First-principles data

PBEsol on rescaled r²SCAN geometries gives a freestanding 0.74-nm-thick (111)-oriented thin film of AlNi in Pm-3m, cubic (9 atomic layers, both faces Al-terminated, with 7.1 Cl atoms/nm² adsorbed in an ordered layer on the top face, 300 K, current along [1-21]) (remark: not checked against measurements) a ballistic conductance per width (Fermi level shifted by -0.2 eV) of 7.53 G₀/nm, a ballistic conductance per width (Fermi level shifted by -0.1 eV) of 8.16 G₀/nm, a ballistic conductance per width (Fermi level shifted by +0.1 eV) of 10.1 G₀/nm and a ballistic conductance per width (Fermi level shifted by +0.2 eV) of 10.5 G₀/nm. PBEsol + non-self-consistent spin-orbit coupling on rescaled r²SCAN geometries gives a freestanding 0.96-nm-thick (100)-oriented thin film of Ir in Fm-3m, cubic (5 atomic layers, 300 K, current along [001]) (remark: not checked against measurements) a ballistic conductance per width of 18.6 G₀/nm, a ballistic conductance per cross-sectional area of 1.51 ×10¹⁵ S/m², a ratio to the bulk's ballistic conductance per area of 0.773 and a ratio to the bulk's conductivity (at the same constant relaxation time) of 0.587. PBEsol on rescaled r²SCAN geometries predicts that a free-standing 0.68 nm thick (110) film of MoSi2 in I4/mmm (3 atomic layers, 300 K, current along [1-1-1]) (remark: not checked against measurements) has a ballistic conductance per width of 5.37 G₀/nm, a ballistic conductance per cross-sectional area of 0.614 ×10¹⁵ S/m², a ratio to the bulk's ballistic conductance per area of 3.94 and a ratio to the bulk's conductivity (at the same constant relaxation time) of 2.69. RPBE on rescaled r²SCAN geometries predicts that a free-standing 1.24 nm thick (111) film of Cu in Fm-3m (6 atomic layers, with 9 F atoms/nm² adsorbed in an ordered layer on the top face, 300 K, current along [10-1]) (remark: not checked against measurements) has a ballistic conductance per width (Fermi level shifted by -0.2 eV) of 12.6 G₀/nm, a ballistic conductance per width (Fermi level shifted by -0.1 eV) of 12.9 G₀/nm, a ballistic conductance per width (Fermi level shifted by +0.1 eV) of 14.1 G₀/nm and a ballistic conductance per width (Fermi level shifted by +0.2 eV) of 14.2 G₀/nm. RPBE on rescaled r²SCAN geometries predicts that a free-standing 1.71 nm thick (0001) film of Ru in P63/mmc (8 atomic layers, 300 K, current along [1-100]) (remark: not checked against measurements) has a ballistic conductance per width of 32.8 G₀/nm, a ballistic conductance per cross-sectional area of 1.47 ×10¹⁵ S/m², a ratio to the bulk's ballistic conductance per area of 1.07 and a ratio to the bulk's conductivity (at the same constant relaxation time) of 0.893. PBEsol on rescaled r²SCAN geometries predicts that a freestanding 0.43-nm-thick (0001)-oriented thin film of TaN in P-6m2, hexagonal (3 atomic layers, both faces Ta-terminated, 300 K, current along [1-100]) (remark: not checked against measurements; functionals differ widely on its moments) has a ballistic conductance per width of 8.23 G₀/nm, a ballistic conductance per cross-sectional area of 1.48 ×10¹⁵ S/m², a ratio to the bulk's ballistic conductance per area of 31.9 and a ratio to the bulk's conductivity (at the same constant relaxation time) of 25.7. PBEsol + non-self-consistent spin-orbit coupling on rescaled r²SCAN geometries gives a freestanding 0.55-nm-thick (100)-oriented thin film of IrSi in Pnma, orthorhombic (6 atomic layers, both faces Si-terminated and cut 1.00 Å above the next Ir layer, 300 K, current along [010]) (remark: not checked against measurements) a ballistic conductance per width of 3.22 G₀/nm, a ballistic conductance per cross-sectional area of 0.452 ×10¹⁵ S/m², a ratio to the bulk's ballistic conductance per area of 0.664 and a ratio to the bulk's conductivity (at the same constant relaxation time) of 0.406. PBEsol + non-self-consistent spin-orbit coupling on rescaled r²SCAN geometries predicts that a free-standing 1.04 nm thick (100) film of RuAl in Pm-3m (7 atomic layers, both faces Al-terminated, 300 K, current along [010]) (remark: not checked against measurements) has a ballistic conductance per width (Fermi level shifted by -0.2 eV) of 14.6 G₀/nm, a ballistic conductance per width (Fermi level shifted by -0.1 eV) of 13.3 G₀/nm, a ballistic conductance per width (Fermi level shifted by +0.1 eV) of 8.98 G₀/nm and a ballistic conductance per width (Fermi level shifted by +0.2 eV) of 8.44 G₀/nm.